B2GeV5 (#140) was studied in r2SCAN, where its elastic constant (C11) equals 487 GPa, its elastic constant (C12) equals 105 GPa, its elastic constant (C13) equals 124 GPa, its elastic constant (C33) equals 393 GPa, its elastic constant (C44) equals 185 GPa and its elastic constant (C66) equals 161 GPa.

In6Mg5Y (#71) was studied in r2SCAN, where its elastic constant (C44) equals 23.6 GPa, its elastic constant (C55) equals 27.0 GPa and its elastic constant (C66) equals 18.6 GPa.

Cs2O8P2Ti (#19) was studied in r2SCAN, where its elastic constant (C11) equals 66.5 GPa, its elastic constant (C12) equals 18.4 GPa, its elastic constant (C13) equals 16.4 GPa, its elastic constant (C22) equals 54.0 GPa, its elastic constant (C23) equals 23.7 GPa and its elastic constant (C33) equals 34.6 GPa.

hydrogen (H) (#194) was studied in r2SCAN+rVV10, where its elastic constant (C11) equals 1.6 GPa, its elastic constant (C12) equals 0.0 GPa, its elastic constant (C13) equals 0.0 GPa, its elastic constant (C33) equals 2.3 GPa and its elastic constant (C44) equals 0.7 GPa.

C6H16N2O6 (#4) was studied in r2SCAN+rVV10, where its elastic constant (C46) equals -1.8 GPa.

C7H7NO3 (P-1) was studied in r2SCAN+rVV10, where its elastic constant (C24) equals -1.7 GPa, its elastic constant (C25) equals 2.3 GPa, its elastic constant (C26) equals -0.6 GPa, its elastic constant (C34) equals -8.4 GPa, its elastic constant (C35) equals 16.8 GPa and its elastic constant (C36) equals -7.8 GPa.

Within r2SCAN+rVV10, CaLa3P4 (Pm-3m) is found to have an elastic constant (C11) of 145 GPa, an elastic constant (C12) of 33.8 GPa and an elastic constant (C44) of 23.3 GPa.

Within r2SCAN, Fe3Ni4Zr2 (#12) is found to have an elastic constant (C44) of 76.0 GPa, an elastic constant (C55) of 18.8 GPa, an elastic constant (C66) of 78.6 GPa, an elastic constant (C15) of -10.0 GPa, an elastic constant (C25) of 17.2 GPa and an elastic constant (C35) of 7.4 GPa.

MnIn2TiO6 (R3) was studied in r2SCAN+U, where its elastic constant (C11) equals 292 GPa, its elastic constant (C12) equals 154 GPa, its elastic constant (C13) equals 106 GPa, its elastic constant (C33) equals 220 GPa, its elastic constant (C44) equals 57.1 GPa and its elastic constant (C14) equals 14.7 GPa.

Within r2SCAN+rVV10, As2Bi3La6Te (#12) is found to have an elastic constant (C46) of -9.6 GPa.

Within r2SCAN, Mg2RuZn6 (#12) (remark: elastically unstable) is found to have an elastic constant (C44) of 1.1 GPa, an elastic constant (C55) of 45.2 GPa, an elastic constant (C66) of 37.2 GPa, an elastic constant (C15) of 1.6 GPa, an elastic constant (C25) of -0.8 GPa and an elastic constant (C35) of 17.2 GPa.

B3Rh4 (#166) was studied in r2SCAN, where its elastic constant (C11) equals 389 GPa, its elastic constant (C12) equals 214 GPa, its elastic constant (C13) equals 236 GPa, its elastic constant (C33) equals 292 GPa, its elastic constant (C44) equals 156 GPa and its elastic constant (C14) equals -27.9 GPa.

CdCsHoTe3 (#63) was studied in r2SCAN+rVV10, where its elastic constant (C11) equals 52.4 GPa, its elastic constant (C12) equals 13.5 GPa, its elastic constant (C13) equals 10.6 GPa, its elastic constant (C22) equals 27.5 GPa, its elastic constant (C23) equals 9.7 GPa and its elastic constant (C33) equals 66.2 GPa.

Within r2SCAN, Mg2Rh3Zr (#164) is found to have an elastic constant (C11) of 240 GPa, an elastic constant (C12) of 104 GPa, an elastic constant (C13) of 97.3 GPa, an elastic constant (C33) of 251 GPa, an elastic constant (C44) of 66.9 GPa and an elastic constant (C14) of 4.9 GPa.

Within r2SCAN+U, BaMn2O7Si2 (#15) is found to have an elastic constant (C46) of -1.0 GPa.

Within r2SCAN, CrFePd6 (#123) is found to have an elastic constant (C11) of 218 GPa, an elastic constant (C12) of 153 GPa, an elastic constant (C13) of 149 GPa, an elastic constant (C33) of 222 GPa, an elastic constant (C44) of 93.3 GPa and an elastic constant (C66) of 91.1 GPa.

Within r2SCAN, GeSi2Ti6 (#189) is found to have an elastic constant (C11) of 270 GPa, an elastic constant (C12) of 91.8 GPa, an elastic constant (C13) of 100 GPa, an elastic constant (C33) of 195 GPa and an elastic constant (C44) of 99.7 GPa.

AgPt2Sc4 (#166) was studied in r2SCAN, where its elastic constant (C11) equals 147 GPa, its elastic constant (C12) equals 102 GPa, its elastic constant (C13) equals 82.1 GPa, its elastic constant (C33) equals 158 GPa, its elastic constant (C44) equals 39.4 GPa and its elastic constant (C14) equals -1.5 GPa.

Within r2SCAN+rVV10, C8H12CaN2O8 (#14) is found to have an elastic constant (C11) of 40.2 GPa, an elastic constant (C12) of 27.7 GPa, an elastic constant (C13) of 17.5 GPa, an elastic constant (C22) of 41.7 GPa, an elastic constant (C23) of 26.3 GPa and an elastic constant (C33) of 84.2 GPa.

C30H46 (#2) was studied in r2SCAN+rVV10, where its elastic constant (C11) equals 20.9 GPa, its elastic constant (C12) equals 5.5 GPa, its elastic constant (C13) equals 6.7 GPa, its elastic constant (C22) equals 26.2 GPa, its elastic constant (C23) equals 5.8 GPa and its elastic constant (C33) equals 29.2 GPa.

Within r2SCAN, Ge2Pt3Si2 (#12) is found to have an elastic constant (C11) of 214 GPa, an elastic constant (C12) of 116 GPa, an elastic constant (C13) of 124 GPa, an elastic constant (C22) of 217 GPa, an elastic constant (C23) of 129 GPa and an elastic constant (C33) of 254 GPa.

Within r2SCAN, In2IrPdSr (#129) (remark: elastically unstable) is found to have an elastic constant (C11) of 109 GPa, an elastic constant (C12) of 63.8 GPa, an elastic constant (C13) of 89.6 GPa, an elastic constant (C33) of 117 GPa, an elastic constant (C44) of -1.4 GPa and an elastic constant (C66) of 11.6 GPa.

Ta3Nb2Au (P4/mmm) was studied in r2SCAN, where its elastic constant (C11) equals 267 GPa, its elastic constant (C12) equals 178 GPa, its elastic constant (C13) equals 153 GPa, its elastic constant (C33) equals 274 GPa, its elastic constant (C44) equals 48.0 GPa and its elastic constant (C66) equals 67.7 GPa.

Within r2SCAN+rVV10, BaMg2P2 (#164) is found to have an elastic constant (C11) of 106 GPa, an elastic constant (C12) of 30.5 GPa, an elastic constant (C13) of 30.0 GPa, an elastic constant (C33) of 112 GPa, an elastic constant (C44) of 47.7 GPa and an elastic constant (C14) of 7.6 GPa.

Ba5BiSbO2 (P4/mmm) was studied in r2SCAN+rVV10, where its elastic constant (C11) equals 58.4 GPa, its elastic constant (C12) equals 47.7 GPa, its elastic constant (C13) equals 22.1 GPa, its elastic constant (C33) equals 71.0 GPa, its elastic constant (C44) equals 17.1 GPa and its elastic constant (C66) equals 31.0 GPa.

NaH2AsO4·H2O (P21/m) was studied in r2SCAN+rVV10, where its elastic constant (C46) equals 0.6 GPa.

Within r2SCAN, C2CrGa2Ti3 (#156) is found to have an elastic constant (C11) of 301 GPa, an elastic constant (C12) of 65.8 GPa, an elastic constant (C13) of 71.4 GPa, an elastic constant (C33) of 288 GPa, an elastic constant (C44) of 120 GPa and an elastic constant (C14) of 2.7 GPa.

Within r2SCAN+rVV10, AgBiCaTe3 (#11) is found to have an elastic constant (C44) of 12.9 GPa, an elastic constant (C55) of 15.9 GPa, an elastic constant (C66) of 30.7 GPa, an elastic constant (C15) of -2.3 GPa, an elastic constant (C25) of -1.0 GPa and an elastic constant (C35) of -3.0 GPa.

Ge5V6 (#72) was studied in r2SCAN, where its elastic constant (C44) equals 76.7 GPa, its elastic constant (C55) equals 106 GPa and its elastic constant (C66) equals 92.6 GPa.

Ti4Ta4W3 (C2/m) was studied in r2SCAN, where its elastic constant (C44) equals 78.7 GPa, its elastic constant (C55) equals 76.7 GPa, its elastic constant (C66) equals 59.4 GPa, its elastic constant (C15) equals -7.3 GPa, its elastic constant (C25) equals 5.0 GPa and its elastic constant (C35) equals -1.8 GPa.

Mg2MoO6Zn (#146) was studied in r2SCAN, where its elastic constant (C15) equals 1.3 GPa.

MoWZr (#74) was studied in r2SCAN, where its elastic constant (C44) equals 84.3 GPa, its elastic constant (C55) equals 82.9 GPa and its elastic constant (C66) equals 66.5 GPa.